With optB86b-vdW, we obtain for InSb3N2As2 [P3m1] (remark: doubtful: it relaxed to a cell whose proportions differ from the given one's by over 8%) a calculated band gap of 0.02 eV.

Calculations on trigonal BaYZn2Ge2 [#164] with MACE-MPA-0 (machine-learned potential) (remark: without LO-TO splitting) yield a top optical phonon of 209 cm⁻¹.

Calculations on rutile-type ruthenia (-2.25% biaxial strain in the (001) plane) with LDA yield a density of states within about 0.2 eV of the Fermi level of 0.548 states/eV per atom, an energy relative to the unstrained cell of 16.08 meV/atom and a mean in-plane stress, positive in tension of -11.16 GPa.

Calculations on tetragonal FeIr3 [#123] (+3.6% biaxial strain in the (110) plane, other dimensions held) with PET-OMat-S (machine-learned potential) yield a highest zone-centre vibration of the computed cell of 190.5 cm⁻¹, an energy relative to the unstrained cell of 68.26 meV/atom and a mean in-plane stress, positive in tension of 21.51 GPa.